{"formula": "Ca-doped InP (F-43m, 6.25% of In sites substituted, 1.2×10²¹ cm⁻³)", "case": "ordered neutral dopants, r2SCAN+rVV10 lattice parameters of the pristine host, spin-orbit coupling neglected", "xc": "LAK on r2SCAN geometries", "remark": "the same calculation in HSE06 missed its lab check", "rise of the absorption edge [eV]": 0.537, "optical effective mass of the holes [m_e]": 0.804, "unscreened plasma energy [eV]": 1.45}
{"formula": "InAs (F-43m) with Hg on 3.12% of the In sites (5.6×10²⁰ cm⁻³)", "case": "periodic array of neutral dopants, at the undoped r2SCAN+rVV10 lattice, no spin-orbit coupling", "xc": "HSE06 on r2SCAN geometries", "remark": "this method missed its lab check", "rise of the absorption edge (undoped host with as many holes in rigid bands) [eV]": 0.387, "optical effective mass (undoped host with as many holes in rigid bands) [m_e]": 0.450, "unscreened plasma energy (undoped host with as many holes in rigid bands) [eV]": 1.30}
{"formula": "InSb:S (F-43m, N_S = 9.0×10²⁰ cm⁻³, 6.25% of Sb sites)", "case": "ordered neutral dopants, r2SCAN+rVV10 lattice parameters of the pristine host, spin-orbit coupling neglected", "xc": "DFT-r2SCAN", "remark": "the same calculation in HSE06 missed its lab check; the sampled k-points may miss some valleys", "rise of the absorption edge (undoped host with as many electrons in jellium) [eV]": 1.145, "optical effective mass (undoped host with as many electrons in jellium) [m_e]": 0.204, "unscreened plasma energy (undoped host with as many electrons in jellium) [eV]": 2.47}
{"formula": "heavily C-doped InN (P6₃mc) at a doping level of 4.5×10²⁰ cm⁻³ (1.39% of In replaced)", "case": "periodic charge-neutral dopants, lattice of the undoped crystal from r2SCAN, site point group m, no spin-orbit coupling", "xc": "LAK on r2SCAN geometries", "remark": "the same calculation in HSE06 missed its lab check", "rise of the absorption edge (undoped host with as many electrons in rigid bands) [eV]": 1.280, "optical effective mass (undoped host with as many electrons in rigid bands) [m_e]": 0.325, "unscreened plasma energy (undoped host with as many electrons in rigid bands) [eV]": 1.37}
{"formula": "ZnS in the cubic F-43m structure with 6.25% of the S atoms replaced by Cl (1.6×10²¹ cm⁻³)", "case": "neutral dopants arranged periodically, fixed undoped r2SCAN cell, without spin-orbit interaction", "xc": "HSE06 on r2SCAN geometries", "remark": "this method missed its lab check", "rise of the absorption edge (undoped host with as many electrons in rigid bands) [eV]": 1.367, "optical effective mass (undoped host with as many electrons in rigid bands) [m_e]": 0.489, "unscreened plasma energy (undoped host with as many electrons in rigid bands) [eV]": 2.12}
{"formula": "Hf-doped GaN (P63mc, 6.25% of Ga sites substituted, 2.7×10²¹ cm⁻³)", "case": "neutral dopants arranged periodically, fixed undoped r2SCAN cell, without spin-orbit interaction", "xc": "HSE06 on r2SCAN geometries", "remark": "this method missed its lab check", "rise of the absorption edge (undoped host with as many electrons in rigid bands) [eV]": 2.235, "optical effective mass (undoped host with as many electrons in rigid bands) [m_e]": 0.613, "unscreened plasma energy (undoped host with as many electrons in rigid bands) [eV]": 2.49}
{"formula": "ZnO (P63mc) with Bi on 6.25% of the Zn sites (2.6×10²¹ cm⁻³)", "case": "periodic array of neutral dopants, at the undoped r2SCAN lattice, no spin-orbit coupling", "xc": "DFT-r2SCAN", "remark": "the same calculation in HSE06 missed its lab check", "rise of the absorption edge (undoped host with as many electrons in rigid bands) [eV]": 1.998, "optical effective mass (undoped host with as many electrons in rigid bands) [m_e]": 0.584, "unscreened plasma energy (undoped host with as many electrons in rigid bands) [eV]": 2.50}
{"formula": "ZnTe (F-43m) with P on 1.56% of the Te sites (2.8×10²⁰ cm⁻³)", "case": "periodic array of neutral dopants, at the undoped r2SCAN+rVV10 lattice, no spin-orbit coupling", "xc": "LAK on r2SCAN geometries", "remark": "the same calculation in HSE06 missed its lab check", "rise of the absorption edge [eV]": 0.166, "optical effective mass of the holes [m_e]": 0.528, "unscreened plasma energy [eV]": 0.852}
{"formula": "Al-doped MgZnO₂ (Pmc2₁) with 3.12% of the Mg sites replaced by Al (6.6×10²⁰ cm⁻³)", "case": "ordered alloy, periodically repeated neutral dopants, lattice constants fixed at the undoped r2SCAN values, no SOC", "xc": "LAK on r2SCAN geometries", "remark": "the same calculation in HSE06 missed its lab check", "rise of the absorption edge (undoped host with as many electrons in rigid bands) [eV]": 0.746, "optical effective mass (undoped host with as many electrons in rigid bands) [m_e]": 0.441, "unscreened plasma energy (undoped host with as many electrons in rigid bands) [eV]": 1.44}
{"formula": "V-doped ZnO (P63mc, 2.78% of Zn sites substituted, 1.2×10²¹ cm⁻³)", "case": "neutral dopants arranged periodically, fixed undoped r2SCAN cell, without spin-orbit interaction", "xc": "DFT-r2SCAN", "remark": "the same calculation in HSE06 missed its lab check", "rise of the absorption edge (undoped host with as many electrons in rigid bands) [eV]": 1.353, "optical effective mass (undoped host with as many electrons in rigid bands) [m_e]": 0.470, "unscreened plasma energy (undoped host with as many electrons in rigid bands) [eV]": 1.86}
{"formula": "rutile GeO₂ (P42/mnm) with Sb/(Sb+Ge) = 2.08% (7.5×10²⁰ cm⁻³)", "case": "neutral dopants arranged periodically, fixed undoped r2SCAN cell, without spin-orbit interaction", "xc": "TASK on r2SCAN geometries", "remark": "the same calculation in HSE06 missed its lab check", "rise of the absorption edge (undoped host with as many electrons in rigid bands) [eV]": 0.992, "optical effective mass (undoped host with as many electrons in rigid bands) [m_e]": 0.427, "unscreened plasma energy (undoped host with as many electrons in rigid bands) [eV]": 1.55}
{"formula": "Cl-substituted rutile GeO₂ (P42/mnm) ([Cl] = 2.2×10²¹ cm⁻³, 3.12% of O sites)", "case": "neutral dopants arranged periodically, fixed undoped r2SCAN cell, without spin-orbit interaction", "xc": "LAK on r2SCAN geometries", "remark": "the same calculation in HSE06 missed its lab check", "rise of the absorption edge (undoped host with as many electrons in rigid bands) [eV]": 1.848, "optical effective mass (undoped host with as many electrons in rigid bands) [m_e]": 0.553, "unscreened plasma energy (undoped host with as many electrons in rigid bands) [eV]": 2.36}
{"formula": "cubic ZnS:I (F-43m) with I_S on 3.12% of S sites, 8.0×10²⁰ cm⁻³", "case": "neutral dopants arranged periodically, fixed undoped r2SCAN cell, without spin-orbit interaction", "xc": "DFT-r2SCAN", "remark": "the same calculation in HSE06 missed its lab check; the sampled k-points may miss some valleys", "rise of the absorption edge (undoped host with as many electrons in jellium) [eV]": 1.101, "optical effective mass (undoped host with as many electrons in jellium) [m_e]": 0.454, "unscreened plasma energy (undoped host with as many electrons in jellium) [eV]": 1.56}
{"formula": "GaAlAs₂ (space group P-4m2) in which Be replaces 6.25% of the Ga atoms (6.8×10²⁰ cm⁻³)", "case": "ordered alloy, periodically repeated neutral dopants, lattice constants fixed at the undoped r2SCAN values, no SOC", "xc": "HSE06 on r2SCAN geometries", "remark": "this method missed its lab check", "rise of the absorption edge (undoped host with as many holes in rigid bands) [eV]": 0.254, "optical effective mass (undoped host with as many holes in rigid bands) [m_e]": 0.470, "unscreened plasma energy (undoped host with as many holes in rigid bands) [eV]": 1.42}
{"formula": "InAs (F-43m) with Hf on 3.12% of the In sites (5.6×10²⁰ cm⁻³)", "case": "periodic array of neutral dopants, at the undoped r2SCAN+rVV10 lattice, no spin-orbit coupling", "xc": "TASK on r2SCAN geometries", "remark": "the same calculation in HSE06 missed its lab check; dopant states pin the Fermi level, so the carrier count is an estimate", "rise of the absorption edge (undoped host with as many electrons in rigid bands) [eV]": 0.981, "optical effective mass (undoped host with as many electrons in rigid bands) [m_e]": 0.198, "unscreened plasma energy (undoped host with as many electrons in rigid bands) [eV]": 1.00}
{"formula": "MgZnO₂(Pmc21):Al_Zn 6.25%, 1.3×10²¹ cm⁻³", "case": "ordered alloy, periodically repeated neutral dopants, lattice constants fixed at the undoped r2SCAN values, no SOC", "xc": "LAK on r2SCAN geometries", "remark": "the same calculation in HSE06 missed its lab check", "rise of the absorption edge (undoped host with as many electrons in rigid bands) [eV]": 1.094, "optical effective mass (undoped host with as many electrons in rigid bands) [m_e]": 0.505, "unscreened plasma energy (undoped host with as many electrons in rigid bands) [eV]": 1.90}
{"formula": "InGaZnO₄ (R3m) doped with germanium to 4.9×10²⁰ atoms/cm³ (4% of the zinc sites)", "case": "periodically doped crystal, Ga and Zn segregated by layer, neutral dopants, cell held at the pristine r2SCAN size and shape, no spin-orbit interaction", "xc": "DFT-r2SCAN", "remark": "the same calculation in HSE06 missed its lab check", "rise of the absorption edge (undoped host with as many electrons in rigid bands) [eV]": 1.141, "optical effective mass (undoped host with as many electrons in rigid bands) [m_e]": 0.415, "unscreened plasma energy (undoped host with as many electrons in rigid bands) [eV]": 1.81}
{"formula": "InGaZnO₄ (R3m) doped with zirconium to 4.9×10²⁰ atoms/cm³ (4% of the indium sites)", "case": "periodically doped crystal, Ga and Zn segregated by layer, neutral dopants, cell held at the pristine r2SCAN size and shape, no spin-orbit interaction", "xc": "DFT-r2SCAN", "remark": "the same calculation in HSE06 missed its lab check", "rise of the absorption edge (undoped host with as many electrons in rigid bands) [eV]": 0.794, "optical effective mass (undoped host with as many electrons in rigid bands) [m_e]": 0.354, "unscreened plasma energy (undoped host with as many electrons in rigid bands) [eV]": 1.38}
{"formula": "Zn₂SnO₄ (P₄₁₂₂) with a 3.12% Ce fraction on the Zn sublattice (7.7×10²⁰ cm⁻³)", "case": "r2SCAN cell dimensions of the dopant-free crystal, periodic neutral dopants on 4-coordinate sites with O ligands, spin-orbit effects excluded", "xc": "DFT-r2SCAN", "remark": "the same calculation in HSE06 missed its lab check; the relaxation didn't fully converge", "rise of the absorption edge (undoped host with as many electrons in rigid bands) [eV]": 0.963, "optical effective mass (undoped host with as many electrons in rigid bands) [m_e]": 0.399, "unscreened plasma energy (undoped host with as many electrons in rigid bands) [eV]": 1.63}
{"formula": "cubic ZnS:I (F-43m) with I_S on 1.56% of S sites, 4.0×10²⁰ cm⁻³", "case": "neutral dopants arranged periodically, fixed undoped r2SCAN cell, without spin-orbit interaction", "xc": "LAK on r2SCAN geometries", "remark": "the same calculation in HSE06 missed its lab check", "rise of the absorption edge (undoped host with as many electrons in rigid bands) [eV]": 0.742, "optical effective mass (undoped host with as many electrons in rigid bands) [m_e]": 0.375, "unscreened plasma energy (undoped host with as many electrons in rigid bands) [eV]": 1.21}